Calculated properties

Au2Ti4N3 (No. 164); r2SCAN meta-GGA; density 9.56 g/cm3; energy relative to the most stable decomposition products 31 meV atom⁻¹; cohesion energy 5.86 eV per atom; total density of states (TDOS) at E_F 0.56 per eV per atom
TbDy2O3Cl3 (No. 67); DFT (PBE); density 6.83 g/cm3; energy relative to the most stable decomposition products 40 meV atom⁻¹
Ca4GaGe (No. 123); r2SCAN meta-GGA; density 2.63 g/cm3; energy relative to the most stable decomposition products 76 meV atom⁻¹; cohesion energy 3.00 eV per atom; total density of states (TDOS) at E_F 0.58 per eV per atom
CuNiCr4S8 (No. 216); r2SCAN meta-GGA; density 4.11 g/cm3; energy relative to the most stable decomposition products -10 meV atom⁻¹; cohesion energy 4.20 eV per atom; total density of states (TDOS) at E_F 0.17 per eV per atom
Cu2CoO3 (No. 59); r2SCAN+U; density 6.38 g/cm3; energy relative to the most stable decomposition products 43 meV atom⁻¹
Si (P42/mnm); r2SCAN meta-GGA; density 2.03 g/cm3; energy relative to the most stable decomposition products 145 meV atom⁻¹; cohesion energy 4.52 eV per atom; vs lab value: Si (Fd-3m): density = 2.33 g/cm³ (bulk); Si (diamond, Fd-3m): cohesive energy = 4.64 eV per atom
GdAgAl3 (No. 107); r2SCAN meta-GGA; density 5.81 g/cm3; energy relative to the most stable decomposition products -1 meV atom⁻¹; cohesion energy 3.93 eV per atom; total density of states (TDOS) at E_F 0.25 per eV per atom
Pb4SBr6 (No. 44); r2SCAN+rVV10; density 6.64 g/cm3; energy relative to the most stable decomposition products 24 meV atom⁻¹; cohesion energy 3.18 eV per atom
Tl4SnTe3 (No. 140); r2SCAN+rVV10; density 8.63 g/cm3; energy relative to the most stable decomposition products 0 meV atom⁻¹; cohesion energy 2.88 eV per atom; vs lab value: density = 8.65 g/cm³ (tetragonal, calculated from lattice parameters, X-ray density)
BiGaO3 (No. 8); rev-vdW-DF2; density 8.21 g/cm3; energy relative to the most stable decomposition products 12 meV atom⁻¹
V2CH (No. 60); r2SCAN meta-GGA; density 5.77 g/cm3; cohesion energy 5.33 eV per atom; total density of states (TDOS) at E_F 0.47 per eV per atom
TiMnP (No. 62); r2SCAN meta-GGA; density 5.73 g/cm3; cohesion energy 4.83 eV per atom; total density of states (TDOS) at E_F 0.21 per eV per atom
Sc3FeC4 (No. 71); r2SCAN meta-GGA; density 4.42 g/cm3; energy relative to the most stable decomposition products -17 meV atom⁻¹; cohesion energy 6.40 eV per atom; total density of states (TDOS) at E_F 0.25 per eV per atom
Fe3CrO6 (No. 2); r2SCAN+U; density 5.22 g/cm3; energy relative to the most stable decomposition products 5 meV atom⁻¹
Cu3FePdO8 (R-3m); r2SCAN meta-GGA; density 5.75 g/cm3; cohesion energy 3.88 eV per atom; total density of states (TDOS) at E_F 0.454 per eV per atom
Cu2Fe3F10 (No. 12); r2SCAN+U; density 4.46 g/cm3